First-principles data

optB88-vdW run on Ba2Ag2PAs (space group No. 187) (remark: doubtful: it includes the strain energy of another functional's geometry) finished: formation energy per atom = -0.8 eV per atom
PET-MAD-S 1.6 (machine-learned potential) run on Au3AsS3 (space group R3c) finished: formation energy per atom = -0.1 eV per atom
LAK run on Ta4WTi2C7 (space group No. 8) (remark: doubtful: it includes the strain energy of another functional's geometry) finished: formation energy per atom = -0.7 eV per atom
PBEsol run on CuGaBTe4 (space group No. 82) (remark: doubtful: it includes the strain energy of another functional's geometry) finished: formation energy per atom = 0.0 eV per atom